DFT-r2SCAN gives Y3ZrN4 in Cmmm an electron-phonon coupling strength of 0.34, a percentage of the electron-phonon coupling constant λ from the three lowest branches of 9 %, a superconducting transition temperature of 0.16 K, a superconducting Tc from anisotropic theory of 0.71 K, a McMillan T_c of 0.18 K and a critical temperature T_c estimated with the Allen–Dynes equation of 0.18 K.
PBEsol + SOC gives Hf2ZrN2 in R-3m an electron-phonon coupling strength of 0.35, a percentage of the electron-phonon coupling constant λ from the three lowest branches of 26 %, a superconducting transition temperature of 0.13 K, a superconducting Tc from anisotropic theory of 0.13 K, a McMillan T_c of 0.16 K and a critical temperature T_c estimated with the Allen–Dynes equation of 0.16 K.
DFT-PBEsol gives Fe4Pt in I4/m a λ_ep (minority spin) of 0.42 and a λ_tr (minority spin) of 0.42.
DFT-r2SCAN predicts that Pt2Te in P63/mmc has an electron-phonon coupling strength of 0.48, a percentage of the electron-phonon coupling constant λ from the three lowest branches of 33 %, a superconducting transition temperature of 0.62 K, a superconducting Tc from anisotropic theory of 0.78 K, a McMillan T_c of 0.71 K and a critical temperature T_c estimated with the Allen–Dynes equation of 0.72 K.
PBEsol + SOC gives NaCl-type ThAs an electron-phonon coupling strength of 0.31, a percentage of the electron-phonon coupling constant λ from the three lowest branches of 70 %, a superconducting transition temperature of 0.00 K, a superconducting Tc from anisotropic theory of 0.00 K, a Sommerfeld constant γ including the electron-phonon factor (1 + λ) of 4.4 mJ/(K² mol of formula units) and a sum of the spin-up and spin-down DOS at the Fermi energy of 0.71 per eV per atom.
DFT-r2SCAN predicts that Ti4Ga3Al in Pmmm has an electron-phonon coupling strength of 0.34, a percentage of the electron-phonon coupling constant λ from the three lowest branches of 25 %, a superconducting transition temperature of 0.00 K, a superconducting Tc from anisotropic theory of 0.46 K, a Sommerfeld constant γ including the electron-phonon factor (1 + λ) of 16 mJ/(K² mol of formula units) and a sum of the spin-up and spin-down DOS at the Fermi energy of 0.64 per eV per atom.
DFT-PBEsol predicts that Fe3PtN in Pm-3m has a λ_ep (minority spin) of 0.70 and a λ_tr (minority spin) of 0.69.
DFT-r2SCAN gives ZrPd2 in I4/mmm an electron-phonon coupling strength of 0.30, a percentage of the electron-phonon coupling constant λ from the three lowest branches of 49 %, a superconducting transition temperature of 0.00 K, a superconducting Tc from anisotropic theory of 0.00 K, a Sommerfeld constant γ including the electron-phonon factor (1 + λ) of 5.3 mJ/(K² mol of formula units) and a sum of the spin-up and spin-down DOS at the Fermi energy of 0.58 per eV per atom.
DFT-r2SCAN gives Ca4PtZn3 in Pmm2 an electron-phonon coupling strength of 0.40, a percentage of the electron-phonon coupling constant λ from the three lowest branches of 25 %, a superconducting transition temperature of 0.19 K, a superconducting Tc from anisotropic theory of 0.24 K, a McMillan T_c of 0.23 K and a critical temperature T_c estimated with the Allen–Dynes equation of 0.23 K.
DFT-r2SCAN predicts that Ti2Ni-type Mg2Pd has an electron-phonon coupling strength of 0.27, a percentage of the electron-phonon coupling constant λ from the three lowest branches of 10 %, a superconducting transition temperature of 0.00 K, a superconducting Tc from anisotropic theory of 0.00 K, a Sommerfeld constant γ including the electron-phonon factor (1 + λ) of 3.3 mJ/(K² mol of formula units) and a sum of the spin-up and spin-down DOS at the Fermi energy of 0.37 per eV per atom.
DFT-r2SCAN predicts that ThNi2H2 in P6/mmm has an electron-phonon coupling strength of 0.52, a percentage of the electron-phonon coupling constant λ from the three lowest branches of 45 %, a superconducting transition temperature of 1.3 K, a superconducting Tc from anisotropic theory of 1.6 K, a McMillan T_c of 1.8 K and a critical temperature T_c estimated with the Allen–Dynes equation of 1.9 K.
As measured, LaTl3 (Pm-3m) has a superconducting temperature of 1.57 K (Cu3Au type). DFT-r2SCAN predicts that L12 LaTl3 in Pm-3m has an electron-phonon coupling strength of 0.61, a percentage of the electron-phonon coupling constant λ from the three lowest branches of 31 %, a superconducting transition temperature of 1.2 K, a superconducting Tc from anisotropic theory of 1.3 K, a McMillan T_c of 1.4 K and a critical temperature T_c estimated with the Allen–Dynes equation of 1.4 K.